When a cluster of 4 Sn atoms on α-cristobalite SiO2(101) terminated by 2.4 OSi(CH3)3 and 2.4 OH groups per square nanometer (before reaction with the surface) is calculated with PBEsol (remark: the same calculation in r2SCAN+rVV10 missed its lab check; may include a change of the surface itself), the heaped or upright minus flat-lying energy difference is 0.08 eV.